| Crystal | Case | Functional | Remark | Quadrupole coupling C_Q of ⁷¹Ga [MHz] | Field-gradient asymmetry η |
|---|---|---|---|---|---|
| amorphous InGaZnO₄ | Ga atom (with a share of the trapped electrons; neighbours O at 1.86, 1.89 and 1.96 Å; nearest metal In at 2.74 Å; 2.82 Å from the defect) at interstitial H (charge -1; as a hydroxyl; nearest metals Ga at 2.5 Å, Ga at 2.7 Å, In at 2.7 Å, Zn at 2.7 Å and Ga at 2.8 Å) | LAK on r2SCAN geometries | such values missed their lab check; a learned potential made the glass; it may ionize in a larger cell; metals trap two of the electrons, and in HSE06 such forms are almost never as stable as charge +1; includes a lasting rearrangement of the glass | -18.7 | 0.72 |